Computed values

1. the gas-phase dissociation MoF4Cl2⁺ → MoF4Cl + Cl⁺: ωB97M-V//ωB97X-D3(BJ) (remark: not checked against measurements) E_diss at 0 K 3.57 eV
2. gas-phase fragmentation of the SnFBr2⁻ anion to SnFBr⁻ and atomic bromine: ωB97M-V//ωB97X-D3(BJ) (remark: not checked against measurements) E_diss at 0 K 3.83 eV
3. gas-phase dissociation SiEtF3⁻ → SiEtF2 + F⁻: ωB97M-V//ωB97X-D3(BJ) (remark: not checked against measurements; the ion is at best metastable; a dipole-bound anion wouldn't show in this basis) E_diss at 0 K 2.79 eV
4. gas-phase dissociation MoO2Cl2(SMe2)⁺ (rearranged) → MoOCl2(SMe2)⁺ + O: ωB97M-V//ωB97X-D3(BJ) (remark: not checked against measurements) E_diss at 0 K 4.27 eV